| Crystal | Symmetry | Case | Method | Remark | Result |
|---|---|---|---|---|---|
| atomic F adsorbed on 4H-SiC(0001), with one H on each top Si atom | - | 1.02/nm² coverage | r2SCAN+rVV10 | at best metastable, as a reacted form is lower in r2SCAN+rVV10; a bond of the surface opens | net charge of the adsorbed species by Bader partitioning -0.88 e; ΔE$_{vac}$ on adsorption 0.14 eV; modulus of the adsorbate's Hirshfeld-projected spin magnetic moment 0.02 μ_B |
| amorphous HfO$_2$ film surface with an areal OH density of 6.7/nm² | - | tetrakis(dimethylamido)hafnium adsorbed on a full inhibitor layer of methanesulfonic acid (bound by MeSO3H + OH* → CH3SO3* + H2O; 4.2 per nm²), less one molecule per cell,, 1.19 nm² slab cell, gas phase at 10 Pa | transition-state theory on optB88-vdW//r2SCAN+rVV10 | not checked against measurements; one patch of a glass that a learned potential made; the reference layer relaxed to a lower form; with estimated vibrations | log10 of the equilibrium fractional coverage of the molecular (non-dissociated) precursor state at 250 °C, ignoring its reactions -5.4 |
| hexagonal La$_2$O$_3$ | P$\bar{3}$m1 | Vac$_{\mathrm{O}}$, charge -2, spin 1, on the O site with 4 La at a mean 2.39 Å, about C3v symmetry, nucleus: La with 6 O at 2.37 to 2.85 Å, 3.75 Å from the atom with the most spin, mean of 3 alike | HSE | hardly checked against measurements for such a metal; the orbital term is left out, and may be large; the isotropic part lacks core polarization | principal ¹³⁹La hyperfine coupling of smallest magnitude 13.2 MHz; ¹³⁹La A-tensor principal component (intermediate in magnitude) 29.2 MHz; largest-magnitude principal value of the ¹³⁹La hyperfine tensor 38.8 MHz |
| cubic C | Fd$\bar{3}$m | Mg$_{\mathrm{C}}$, charge state +1, 3 unpaired electrons, free-carrier scattering neglected | HSE06 (partly with r2SCAN force constants) + T-matrix and Boltzmann transport | the same calculation in r2SCAN missed its lab check on dopants that give free carriers; leaves out scattering by the defect's spin or reorientation; from a small supercell, whose images affect the defect strongly | κ$_L$ at 300 K with 1 × 10¹⁷ defects/cm³ 2590 W/m·K; k$_L$ (300 K, defect conc. 1e18 cm⁻³) 2430 W/m·K; κ$_{lat}$(300 K) at a defect concentration of 1×10¹⁹ cm⁻³ 1750 W/m·K; κ$_{ph}$ (T = 300 K, N$_{def}$ = 1 × 10²⁰ cm⁻³) 678 W/m·K |
| gaseous N(OH) | - | name: hydroxonitrogen | ωB97M-V without VV10//ωB97X-D3(BJ) | not checked against measurements | average static electronic dipole polarizability 2.20 Å3 |
| Ge(100)-(2×1), with one OH and one H on each dimer, and every OH on the same side of the row | - | band of the Hf-O stretch of O bonded to Ge and Hf (mixed with the Ge-O stretch of O bonded to Ge and Hf; one mode per cell) at the reacting site after the step O-H* + HfCl4 → O-HfCl3* + HCl, 1.3 nm² cell | r2SCAN+rVV10 | the product may have lower forms | bond length averaged over the stretching bonds 1.905 Å; Cartesian IFC between the bonded atoms in the bond direction 22.6 eV/Å²; contrib. of named motion to band 54 % |
| MnP-type NiSi(010) with 7 B/nm² at its interface with another MnP-type NiSi(010) | - | stacking from bottom to top, close-packed rows parallel | r²SCAN | an idealized interface | average Bader charge of B atoms in the interlayer -0.59 e; shortest boron-silicon distance 2.05 Å; shortest boron-nickel distance 1.92 Å |
| amorphous oxide with a metal composition of In:Ga:Zn = 5:1:6 | - | O atom (neighbours In at 2.02 Å (which has 5 O), In at 2.19 Å (6 O), In at 2.20 Å (7 O); 2.93 Å from the defect) at an O vacancy (charge +2; the missing O was bonded to 1 In and 3 Zn; nearest metals Zn at 1.8 Å, Zn at 2.4 Å, Zn at 2.5 Å, Zn at 2.9 Å and In at 3.2 Å), convolved with a 1 eV broadening function, energies calibrated on the observed peak of ZnO | LAK with a full core hole on r2SCAN geometries | such values missed their lab check; a learned potential made the glass | rising-edge energy at 0.25 Mb in the O K-edge absorption spectrum 530.40 eV; O K-edge absorption centroid position in the 528–548 eV window 538.39 eV; O K-edge XANES peak energy (peak 1 of 3) 532.7 eV; O K-edge absorption peak energy (2nd of 3 peaks) 537.9 eV; oxygen K-edge NEXAFS peak position (3rd peak out of 3) 545.1 eV |
| tetragonal rutile SnO$_2$ | - | Ga$_{\mathrm{Sn}}$-H$_{\mathrm{i}}$ pair, ground-state structure at each charge state q | DD-r2SCAN | the supercell may bias an open shell's anisotropy; not checked against measurements | lowest eigenvalue of the elastic dipole tensor in charge state +1, with the Fermi level at the VBM (positive for lattice expansion) -4.0 eV; intermediate principal double-force moment of the defect (elastic dipole, positive = expansive), charge +1, Fermi level at the top of the valence band -2.1 eV; P$_{max}$(q = +1, E$_F$ = E$_{VBM}$), largest eigenvalue of the elastic dipole tensor (positive = expansion) 0.5 eV |
| Si2ON2 | Cmc21 | S on O's site | DD-RSH-CAM | the carriers may be the host's own; a charge may not be stable; the host's gap may be too wide | (2+/+) CTL above the VBM 0.73 eV; (2+/+) CTL below the CBM 7.38 eV |
| neutral Ge atom interacting with a neutral Pd atom in vacuum | - | lowest electronic state found, relative to the separated-atom limit | scalar-relativistic Hartree-Fock | not checked against measurements | energy relative to the separated atoms at R = 0.7 Å 675.4 eV; energy relative to the separated atoms at R = 0.8 Å 415.0 eV; energy relative to the separated atoms at R = 0.9 Å 261.7 eV; energy relative to the separated atoms at R = 1 Å 166.2 eV; energy relative to the separated atoms at R = 1.1 Å 104.0 eV; energy relative to the separated atoms at R = 1.2 Å 64.18 eV |
| orthorhombic IrSi | Pnma | O$_{\mathrm{i}}$, another low-energy site, O with 2 Si and 1 Ir neighbors, 1.39 Å from the nearest ideal Si lattice position | RPBE on rescaled r2SCAN geometries | not checked against measurements | energy relative to the most stable r2SCAN site (O with 1 Si and 3 Ir neighbors) excluding zero-point energy -0.04 eV |
| V_O defect in amorphous InGaZnO$_4$ with a low density of 5.53 g/cm³ | - | simulation cell of 168 atoms, sample ID 4 | HSE06 (relaxed in HSE06) | a learned potential made the glass; not checked against measurements; the RPA puts such levels lower in energy; corrected for the glass's own relaxation | (+2/0) charge transition level below the conduction band minimum, between the most stable site of each charge state 0.24 eV |
| Ge dangling bond backed by two Si and one Ge near the interface of SiO$_2$ on relaxed Si$_{0.25}$Ge$_{0.75}$(001) | - | 0.9 Å into the Si0.25Ge0.75 from interface 1, total charge 0, reaction: Ge• + H2 → Ge-H + H | LC-ωPBE + transition-state theory with a kT/h prefactor | one path at one site in one model; the released atom ends up bonded, not free; the same calculation in HSE06 missed its lab check | log10 k$_f$ (k$_f$ in s⁻¹, ZPE-corrected) at 125 °C 0.3; log10 k$_f$ (k$_f$ in s⁻¹, ZPE-corrected) at 400 °C 5.7 |
| C$_2$H$_6$ adsorbate on the mixed molybdenum/nitrogen termination of beta-Mo$_2$N(001) | - | - | detailed balance with unit sticking on r2SCAN+rVV10//rev-vdW-DF2 | the same calculation in rev-vdW-DF2 missed its lab check on binding energies | common logarithm of the desorption rate coefficient k$_{des}$ in s⁻¹ at 200 °C 10.4; common logarithm of the desorption rate coefficient k$_{des}$ in s⁻¹ at 300 °C 11.1; common logarithm of the desorption rate coefficient k$_{des}$ in s⁻¹ at 400 °C 11.5 |
| appearance of F⁺ from gaseous Si(GeH$_3$)F$_3$ under electron impact (co-products: Si(GeH$_3$)F$_2$ + 2 e⁻) | - | - | PBE0-D3(BJ)//ωB97X-D3(BJ) | not checked against measurements | thermochemical threshold at 0 K 23.97 eV |
| conversion of adsorbed MoHO$_2$F and adsorbed hydrogen into adsorbed MoO$_2$F and adsorbed H$_2$ on Mo(110) | - | - | harmonic transition-state theory on rev-vdW-DF2 | this method missed its lab check on barriers; only an estimate, as no saddle converged | log10(k$_f$/s⁻¹) at 200 °C, per site at unit coverages -3.5; log10(k$_f$/s⁻¹) at 300 °C, per site at unit coverages -0.4; log10(k$_f$/s⁻¹) at 400 °C, per site at unit coverages 1.8; log10 of the site-normalized backward rate constant in s⁻¹ at unit coverages, 300 °C 5.8 |
| HfCl4 adsorbed on bare amorphous Al2O3 | - | coverage 0.90 per nm², intact | HSE06-D3//r2SCAN+rVV10 | not checked against measurements; one small patch, and a learned potential made the glass; at best metastable, as a reacted form is lower in r2SCAN+rVV10 | E$_{ads}$ (negative for stable adsorption) -3.25 eV |
| reactant complex of the gas-phase ligand exchange Ir(MeCp)(chd) + Al(CH3)3 → Ir(CH3)(chd) + Al(MeCp)(CH3)2 | - | singlet; chd: 1,3-cyclohexadiene | r2SCAN-D4//ωB97X-D3(BJ) | not checked against measurements | H$_{rel}$ (298 K, separated reactants as zero) -23.5 kJ mol⁻¹ |
| bond scission of adsorbed HCOOH that gives COOH* and H* on copper (111) | - | - | RPBE//rev-vdW-DF2 | the reactant is unbound in this method, so this means little | E$_a$ from the adsorbed reactant 1.36 eV |
| e + RuF₂Cl₂ → F + RuFCl₂+ + 2e (dissociative ionization, gas phase) | - | - | ωB97M-V//ωB97X-D3(BJ) | not checked against measurements; a ground state's spin is unsure | thermochemical threshold at 0 K 13.10 eV |
| SiPh(OMe)3 adsorbed on dried amorphous SiO2, with strained, exposed Si and 1.4 free OH per nm² | - | adsorbed without dissociation, 0.69/nm² | ωB97M-V//r2SCAN+rVV10 | the same calculation in r2SCAN+rVV10 missed its lab check; one small patch, and a learned potential made the glass; the surface is metastable, as it has a lower form; at best metastable, as a reacted form is lower in r2SCAN+rVV10 | E$_{ads}$ (negative for stable adsorption) -1.86 eV |
| reaction Ni(CH3CH(CH2)CH3)(tmeda)Cl* + H* → Ni(tmeda)Cl* + CH3CH(CH3)CH3* on Al/Ni-terminated NiAl(110) | - | tmeda: tetramethylethylenediamine | rev-vdW-DF2 | this method missed its lab check; further bonds break past the saddle | activation barrier with respect to the separately adsorbed reactants 0.86 eV |
| the reaction CH3OH* → CH3* + OH* on Rh(111) precovered with 1.9 acac per nm² | - | 1.57 nm² cell, acac: acetylacetonate | optB88-vdW//rev-vdW-DF2 | the same calculation in rev-vdW-DF2 missed its lab check on clean surfaces' barriers | E$_a$ from the adsorbed reactant 1.84 eV; reverse barrier referenced to the products adsorbed separately 1.86 eV; transition-state level on the energy profile, with the gas-phase reactant as zero 0.80 eV |